Computed values

compound, space group, system, method, result, lab value
GaAl2N3, R3, "B on the Ga site (site 1 of 2), 1 out of 8", GGA-PBE, lattice constant a 5.421 Å; lattice constant c 15.18 Å; mean distance from the doped site to its 4 nearest neighbours 1.668 Å; change in volume per atom -2.508 %, -
3R-MoS2, R3m, biaxially strained by +1.5% in the (0001) plane, PBE+D3(BJ), lattice constant a 3.199 Å; lattice constant c 17.82 Å, "unstrained MoS2 (3R, R3m): a = 3.17, c = 18.38 Å"
orthorhombic PtSi, Pnma, "Ge on the Si site, 6.25% Ge-doped", GGA-PBEsol, lattice constant a 5.573 Å; lattice constant b 3.628 Å; lattice constant c 5.922 Å; mean distance from the doped site to its 8 nearest neighbours 2.653 Å; change in volume per atom 0.520 %, -
TaFePtNi, P4mm, "Pd on the Pt site, 12.5% Pd-doped", GGA-PBE, lattice constant a 2.773 Å; lattice constant c 7.357 Å; mean distance from the doped site to its 12 nearest neighbours 2.776 Å; change in volume per atom -0.035 %, -
Cd3Hg2Se2Te3, R3m, "P substituting for Te (next to 3 Cd and 1 Hg), 16.7% P", r²SCAN, lattice constant a 4.448 Å; lattice constant c 55.58 Å; mean distance from the doped site to its 4 nearest neighbours 2.574 Å; change in volume per atom -3.425 %, -
ScZnInO4, R3m, "Sn on the Sc site, 1 out of 4", GGA-PBE, lattice constant a 3.474 Å; lattice constant c 26.80 Å; mean distance from the doped site to its 5 nearest neighbours 2.061 Å; change in volume per atom 1.882 %, -
Ga2AlN3, P3m1, "Zn on the Al site (site 2 of 2), 25% Zn-doped", GGA-PBEsol, lattice constant a 3.161 Å; lattice constant c 15.49 Å; mean distance from the doped site to its 4 nearest neighbours 1.982 Å; change in volume per atom 0.941 %, -
ordered Ta0.5Nb0.5N, P3m1, "Mo on the Ta site (site 3 of 3), 16.7% Mo-doped", r²SCAN, lattice constant a 2.958 Å; lattice constant c 16.79 Å; mean distance from the doped site to its 6 nearest neighbours 2.180 Å; change in volume per atom -0.424 %, -